Computed values

We ran r2SCAN on an In atom (with a share of the trapped electrons; neighbours O at 2.07, 2.15, 2.25 and 2.50 Å; nearest metal In at 2.86 Å; 2.55 Å from the defect) at interstitial H (charge -1; as a hydroxyl; nearest metals Zn at 2.5 Å, Zn at 2.5 Å, In at 2.6 Å, Ga at 2.7 Å and Ga at 2.9 Å) in low-density non-crystalline InGaZnO4 (mass density 5.53 g/cm³) (remark: not checked against measurements; a learned potential made the glass; metals trap two of the electrons, and in HSE06 such forms are almost never as stable as charge +1; without the cell's charged background, about 0.2 eV higher per unit of positive charge; with the core hole its sign may differ) and found that its In 1s XPS binding energy shift (initial-state approximation) referenced to the mean of all In sites in the defect-free film is 0.52 eV and its initial-state indium 1s core-electron binding energy minus that of the same atom without the defect is 0.48 eV.